r2SCAN run on AlGa2InO6 (#8), at 12 GPa finished: m_e* = 0.27 m_e
PBE run on Ge3SiO8 (C2), -1.6% biaxial strain in the (010) plane finished: m_e* = 0.51 m_e
revTPSS run on Zr2LaKO6 (#121), (001) biaxial strain, ε = +1.6% finished: m_e* = 1.43 m_e
PBEsol run on LaYAl2O6 (R32), +3.6% uniaxial strain along [11-20], other dimensions held (remark: doubtful: two programs disagree under PBEsol) finished: m_e* = 1.25 m_e
PBE+U run on ZrTiSr2O6 (#123), fixed Sr2HfZrO6 cell (remark: doubtful) finished: m_e* = 0.96 m_e
r2SCAN run on BaCu2O2 (I41/amd) finished: m_e* = 0.37 m_e
r2SCAN run on hafnium silicate (#166) finished: m_e* = 0.87 m_e
PBE run on lanthanum ferrite (#160) (remark: doubtful) finished: m_e* = 4.24 m_e